[r²SCAN] bixbyite In2O3, (C(O) + Ga(In)) complex, in its lowest form at each charge (remark: not checked against measurements): relaxation volume (charge +2, Fermi level at the valence band top) = 15.4 Å³, relaxation volume (charge +2, Fermi level at the conduction band bottom) = 26.2 Å³, slope of the formation energy with tensile biaxial strain in the (001) plane (charge +2, Fermi level at the valence band top, minimum over orientations) = -245 meV/%, slope of the formation energy with tensile biaxial strain in the (001) plane (charge +2, Fermi level at the valence band top, maximum over orientations) = -7 meV/%, slope of the formation energy with tensile strain under uniaxial stress along [110] (charge +2, Fermi level at the valence band top, minimum over orientations) = -116 meV/%, slope of the formation energy with tensile strain under uniaxial stress along [110] (charge +2, Fermi level at the valence band top, maximum over orientations) = 31 meV/%
[HSE06] O vacancy near the interface of HfO2/SiO2 on Si(001) (model 2), 4.6 Å into the amorphous HfO2 from interface 3, the second interface of SiO2 with HfO2, at a site bonded to 3 Hf (remark: one site in one model; one charge is only metastable; the glass itself may hold the carrier; not converged with the cell's size; a lower structure may be missing; this method missed its lab check; includes rebonding): mass-weighted displacement ΔQ between the charge states (+2/+1) = 20.5 amu^½ Å